Computed values

Q: What does HSE06 give for CaSi in P212121?
A: The calculated E_gap is 0.82 eV.